DFT results

Within r²SCAN+rVV10 shifted to the HSE06 gap, Tl2PdI4 (P4/mmm) is found to have a static index of refraction (electronic only) of 2.38, an ε_inf of 5.65, a refractive index n (λ = 589 nm) of 2.62, an optical anisotropy Δn in the long-wavelength limit of 0.295, a birefringence at 589 nm of 0.477 and a lowest photon energy with direct absorption coefficient α_dir ≥ 1 μm⁻¹ of 2.46 eV.

NbPd₁₄Au (#123) was studied in r2SCAN meta-GGA, where its partial DOS of Nb 4d states at EF per eV and Nb atom equals 0.29, its partial DOS of Pd 4d states at EF per eV and Pd atom equals 0.87 and its partial DOS of Au 5d states at EF per eV and Au atom equals 0.13.

Within r2SCAN meta-GGA, Sr₃Ni₂In₃ (#12) is found to have a formation energy from the elements of -0.38 eV/atom.

Na₆SrBr₈ (#225) was studied in r²SCAN+rVV10, where its EFG Vzz (Na) equals -0.076 ×10²¹ V/m², its EFG asymmetry parameter η at the Na site equals 0.86, its modulus of the sodium nuclear quadrupole coupling e²Qq/h equals 0.191 MHz, its highest Na NQR frequency equals 0.106 MHz and its EFG Vzz (Sr) equals 0.00 ×10²¹ V/m².